Simulation summary

With r²SCAN+rVV10, we obtain for K2SrCdBi2 in Pmc21 a net spin moment of 0.00 μB/atom.
With DFT-r2SCAN, we obtain for LiV4C4 in I4/m a mass density of 4.70 g/cm^3, a cohesive energy of the solid of 6.15 eV per atom and a density of states at the Fermi energy of 0.438 per eV per atom.
With DFT-r2SCAN, we obtain for Co3ZnGe2 in P6/mmm a largest local moment of 0.92 μB, a Js of 0.00 T, a spin polarization ratio at the Fermi energy (absolute value) of 0.0 % and a lowest energy among non-FM spin configurations, referenced to FM of -16.4 meV per magnetic atom.
Calculations on BiInSe3 in R3m with optB86b-vdW yield a mass density of 6.84 g/cm^3 and a ΔE vs. competing phases of -2 meV/atom.
With r²SCAN+rVV10, we obtain for Cs2Pa(O2)F5 in C2/c a mass density of 5.72 g/cm^3, a ΔE vs. competing phases of 82 meV/atom and a cohesive energy of the solid of 5.09 eV per atom.
With r²SCAN+rVV10, we obtain for Ra4Ba2Au3As3 in I4/mmm a mass density of 8.46 g/cm^3, a ΔE vs. competing phases of 13 meV/atom and a cohesive energy of the solid of 3.70 eV per atom.
With DFT-r2SCAN, we obtain for Cs3Sb7 in P21/m a net spin moment of 0.00 μB/atom.
With DFT-r2SCAN, we obtain for CsNaCa2Bi2 in P-3m1 a cell volume per atom of 40.2 Å³/atom.